{"formula": "quartz-type GeO₂", "case": "Hf_Ge-F_O complex, charge 0, spin 1/2, about C1 symmetry, nucleus: F with 1 Hf at 1.97 Å, part of the defect, 2.41 Å from the atom with the most spin", "xc": "PBEsol on HSE06 geometries", "remark": "this charge is never the stable one; in a test radical the isotropic part was over 25% off the all-electron value", "¹⁹F isotropic hyperfine interaction A_iso [MHz]": 378, "¹⁹F axial hyperfine parameter (A∥ − a_iso)/2 [MHz]": 156}
{"formula": "monoclinic HfO₂", "sg": "P2₁/c", "case": "Si_Hf-F_O complex, charge 0, spin 1/2, on the O site with 3 Hf at a mean 2.08 Å, about C1 symmetry, nucleus: F with 2 Hf at 2.07 to 2.19 Å, part of the defect, 2.54 Å from the atom with the most spin", "xc": "DD-PBE0 on HSE06 geometries", "¹⁹F isotropic hyperfine interaction A_iso [MHz]": 340, "¹⁹F axial hyperfine parameter (A∥ − a_iso)/2 [MHz]": 35.7, "Voronoi spin population of the atom [electrons]": 0.047}
{"formula": "α-Al₂O₃", "sg": "R3̄c", "case": "Mg_Al-F_O complex, charge -1, spin 1/2, about C1 symmetry, nucleus: F with 1 Al at 1.73 Å and 1 Mg at 1.94 Å, part of the defect, 2.62 Å from the atom with the most spin", "xc": "DD-PBE0 on HSE06 geometries", "remark": "this charge is never the stable one", "¹⁹F isotropic hyperfine interaction A_iso [MHz]": 1758, "¹⁹F axial hyperfine parameter (A∥ − a_iso)/2 [MHz]": 144, "Voronoi spin population of the atom [electrons]": 0.166}
{"formula": "wurtzite GaN", "sg": "P63mc", "case": "Mn on Ga's site next to interstitial F, charge -1, spin 2, about Cs symmetry, nucleus: F with 1 Mn at 1.82 Å and 2 Ga at 2.04 Å, part of the defect, 1.82 Å from the atom with the most spin", "xc": "PBEsol on HSE06 geometries", "remark": "in a test radical the isotropic part was over 25% off the all-electron value", "¹⁹F isotropic hyperfine interaction A_iso [MHz]": 6.70, "¹⁹F axial hyperfine parameter (A∥ − a_iso)/2 [MHz]": -9.46}